[DFT-r2SCAN] melt-quenched amorphous Co0.77P0.23 (remark: a learned potential made the glass): mass density = 8.002 g/cc, CN_avg = 11.8, average distance between bonded atoms = 2.465 Å, per-atom formation energy = -0.133 eV atom⁻¹
[r²SCAN+rVV10] glassy Si0.78Al0.22Ox (remark: a learned potential made the glass): mass density = 2.358 g/cc, Young's modulus E = 78.6 GPa, average number of nearest neighbors per cation = 4.01, average distance between bonded atoms = 1.648 Å, per-atom formation energy = -3.00 eV atom⁻¹
[r²SCAN+rVV10] glassy silicon hafnium aluminum oxynitride (Si0.45Hf0.3Al0.25O1.184N0.461) (remark: a learned potential made the glass): mass density = 5.057 g/cc, Young's modulus E = 132 GPa, average number of nearest neighbors per cation = 4.69, average distance between bonded atoms = 1.886 Å, per-atom formation energy = -2.65 eV atom⁻¹
[r²SCAN+rVV10] glassy hafnium aluminum oxynitride (Hf0.64Al0.36O0.728N0.728) (remark: a learned potential made the glass): mass density = 8.014 g/cc, Young's modulus E = 171 GPa, average number of nearest neighbors per cation = 5.26, average distance between bonded atoms = 2.051 Å, per-atom formation energy = -2.51 eV atom⁻¹
[r²SCAN+rVV10] amorphous Sn69In23Zn8 oxide (remark: a learned potential made the glass): mass density = 6.555 g/cc, Young's modulus E = 118 GPa, average number of nearest neighbors per cation = 5.66, average distance between bonded atoms = 2.079 Å, per-atom formation energy = -1.74 eV atom⁻¹
[r²SCAN+rVV10] glassy Se0.52S0.31In0.17 (remark: a learned potential made the glass): mass density = 4.153 g/cc, Young's modulus E = 19.9 GPa, CN_avg = 2.77, average distance between bonded atoms = 2.484 Å, per-atom formation energy = -0.171 eV atom⁻¹
[r²SCAN+rVV10] amorphous Ba39Al31Hf30 oxide (remark: a learned potential made the glass): mass density = 5.805 g/cc, Young's modulus E = 76.3 GPa, average number of nearest neighbors per cation = 5.73, average distance between bonded atoms = 2.342 Å, per-atom formation energy = -3.39 eV atom⁻¹
[DFT-r2SCAN] amorphous Ni79Al14B7 (remark: a learned potential made the glass): mass density = 7.919 g/cc, CN_avg = 12.1, average distance between bonded atoms = 2.461 Å, per-atom formation energy = -0.143 eV atom⁻¹